Calculated properties

MoRb2S3 (P-1, #2) by r2SCAN+rVV10 -> computed bandgap energy 0.55 eV
BiMgCa (I4/mmm, #139) by r2SCAN+rVV10 -> real part of the relative permittivity at 633 nm 13, imaginary relative permittivity (2nk) at 633 nm 15
C8H7O2RbTe (P21/c, #14) by r2SCAN+rVV10 -> slope of Eg versus pressure -32.5 meV/GPa, computed V(dE_g/dV) 0.41 eV, computed volume deformation potential of the minimum direct band gap 0.07 eV, incompressibility K 12.7 GPa
RhLaSi2 (Pnma, #62) by r²SCAN -> formation enthalpy -0.97 eV/atom
Zn3Na2F8 (C2/m, #12) by r²SCAN -> Pugh ratio (K/G) 2.74, vl 4.61 km/s, vt 2.28 km/s, average sound velocity 2.56 km/s, T_Debye 325 K, minimal lattice thermal conductivity (k_min) 0.93 W/mK
SnGaCuS4 (I-4, #82) by r²SCAN -> ab-plane hole mass 1.1 m0, c-axis hole effective mass 1.6 m0
CoZrGe2 (P4/nmm, #129) by r²SCAN -> ⟨V_Bader⟩(Zr) 14.0 Å³, ⟨V_Bader⟩(Co) 12.4 Å³, ⟨V_Bader⟩(Ge) 19.1 Å³
Pt5NbTi6 (P2/m, #10) by r²SCAN -> resistivity–mean free path product along the worst axis 31.3 ×10⁻¹⁶ Ω m²
CsRbSnF4 (I4mm) by r2SCAN+rVV10 -> shortest Sn–F bond length 2.10 Å, shortest Rb–F bond length 2.62 Å, shortest Cs–F bond length 3.07 Å
InNi5Se (P4/mmm, #123) by r²SCAN -> ⟨V_Bader⟩(Ni) 12.0 Å³, ⟨V_Bader⟩(In) 14.3 Å³, ⟨V_Bader⟩(Se) 16.2 Å³
Co2FeSi (Fm-3m) by r²SCAN -> magnetic moment 1.50 Bohr magnetons per atom [measured: saturation moment per atom = 1.5 μB (L2_1, 5 K, bulk, prepared at 1000 C)]
Tb4OsBr4 (C2/c) by r2SCAN+rVV10 shifted to the HSE06 gap (remark: 4f levels left out) -> computed energy difference ΔE (absorption onset minus band gap) 0.23 eV, direct absorption onset at α = 10 μm⁻¹ 1.88 eV, direct-transition absorption coefficient α(589 nm) 15 per μm, photovoltaic efficiency limit of a 0.5 μm film from direct optical transitions 27.2 %